Calculated properties

According to DFT-PBEsol, Fe7InC2 (Fm-3m) has a bulk modulus B0 of 245 GPa.
According to PET-OMat-S (machine-learned potential), Ta4FeZn (P4/mcc) has a bulk modulus B0 of 179 GPa.
At the PET-OMAD-S (machine-learned potential) level, PdPtCuAl (Fmmm) shows a bulk modulus B0 of 185 GPa.
According to PET-OMat-S (machine-learned potential), Li9Mg2CoO3 (P-3m1) has a bulk modulus B0 of 39 GPa.
According to SevenNet-0 (machine-learned potential), CaAuZn3 (Cmcm) has a bulk modulus B0 of 59 GPa.
At the DFT-PBEsol level, LuScMn2Ru2Si4 (C222) shows a bulk modulus B0 of 162 GPa.
According to DFT-PBEsol, HfFePtAl (F-43m) has a bulk modulus B0 of 193 GPa.
At the DFT-PBEsol level, ThPtIn (P-62m) shows a bulk modulus B0 of 129 GPa.